{"compound": "reaction C2F3Cl(g) + e⁻ → CF2CCl⁻(g) + F(g)", "system": "parent molecule: chlorotrifluoroethylene", "method": "PBE0-D3(BJ)//ωB97X-D3(BJ)", "remark": "not checked against measurements", "Eth (thermochemical, 0 K) [eV]": 2.72}
{"compound": "gas-phase dissociative ionization e⁻ + MeC≡CMe → CH3CC + CH3⁺ + 2 e⁻", "system": "parent molecule: 2-butyne", "method": "PBE0-D3(BJ)//ωB97X-D3(BJ)", "Eth (thermochemical, 0 K) [eV]": 15.43}
{"compound": "gas-phase electron-impact dissociative ionization e + As(O)H2 → AsH2⁺ + O + 2e", "method": "r²SCAN-D4//ωB97X-D3(BJ)", "remark": "not checked against measurements", "Eth (thermochemical, 0 K) [eV]": 13.15}
{"compound": "the gas-phase dissociative ionization e⁻ + Ge(OH)(OtBu) → Ge(OtBu)⁺ + OH + 2 e⁻", "method": "ωB97M-V//ωB97X-D3(BJ)", "remark": "not checked against measurements", "Eth (thermochemical, 0 K) [eV]": 10.61}
{"compound": "neutral O loss channel in DEA to gaseous BrNO leaving NBr⁻ as a loosely bound complex", "method": "ωB97M-V//ωB97X-D3(BJ)", "remark": "not checked against measurements", "Eth (thermochemical, 0 K) [eV]": 4.19}
{"compound": "reaction ZrCl2(NH2)(g) + e⁻ → ZrCl2⁺(g) + NH2⁻(g) + e⁻", "method": "r²SCAN-D4//ωB97X-D3(BJ)", "remark": "not checked against measurements", "Eth (thermochemical, 0 K) [eV]": 11.09}
{"compound": "gas-phase dissociative electron attachment e⁻ + SiMe2(OH)2 → SiMe2(OH) + OH⁻", "method": "CCSD(T)//ωB97X-D3(BJ)", "remark": "not checked against measurements", "Eth (thermochemical, 0 K) [eV]": 4.00}
{"compound": "the gas-phase dissociative electron attachment e⁻ + Mo(NtBu)Me → Mo(NtBu) + CH3⁻", "method": "B2GP-PLYP-D3(BJ)//ωB97X-D3(BJ)", "remark": "not checked against measurements; a ground state's spin is unsure; spin-contaminated", "Eth (thermochemical, 0 K) [eV]": 2.88}